Simulation summary

According to r²SCAN, of the electrons alone, at long wavelengths, LuInF6 in R-3 has a refractive index n of 1.422 and a linear birefringence of 0.004. According to r²SCAN, of the electrons alone, at long wavelengths, Be$_{3}$TaBO$_{7}$ in R3m, #160 has a refractive index n of 1.868 and a linear birefringence of 0.059. According to r²SCAN, of the electrons alone, at long wavelengths, BaSr$_{2}$TiO$_{5}$ in Immm, #71 has a refractive index n of 2.073 and a linear birefringence of 0.075. At the r²SCAN, of the electrons alone level, marcasite-type FeP$_{2}$ shows a refractive index n of 4.285 and a linear birefringence of 0.366. According to r²SCAN, of the electrons alone, at long wavelengths, TiIrP in F$\bar{4}$3m, #216 has a refractive index n of 3.970 and a linear birefringence of 0.000. At the r²SCAN, of the electrons alone, at long wavelengths level, Ga$_{2}$TeSe$_{2}$ in Cc, #9 shows a refractive index n of 2.767 and a linear birefringence of 0.095. According to r²SCAN, of the electrons alone, at long wavelengths, InF3 in Imma has a refractive index n of 1.457 and a linear birefringence of 0.007. Experiment gives InF3 (R-3c) a refractive index of 1.453 (at 589 nm, only one index listed). According to r²SCAN, of the electrons alone, at long wavelengths, Na$_{3}$(SeO$_{3}$)F in R3m, #160 has a refractive index n of 1.525 and a linear birefringence of 0.060. According to r²SCAN, of the electrons alone, at long wavelengths, KOCN in R3m, #160 has a refractive index n of 1.417 and a linear birefringence of 0.212. At the r²SCAN, of the electrons alone, at long wavelengths level, CoAlV$_{2}$O$_{8}$ in P2, #3 shows a refractive index n of 3.164 and a linear birefringence of 0.367. At the r²SCAN, of the electrons alone, at long wavelengths level, Ba(N$_{3}$)$_{2}$ in R$\bar{3}$m, #166 shows a refractive index n of 1.661 and a linear birefringence of 0.513. According to r²SCAN, of the electrons alone, at long wavelengths, Na2SO4 in I-4 has a refractive index n of 1.440 and a linear birefringence of 0.006. In the lab, Na2SO4 (Fddd) shows a refractive index of 1.485 (at 589 nm). In the lab, Na2SO4 (thenardite, Fddd) shows a size of the birefringence of 0.013.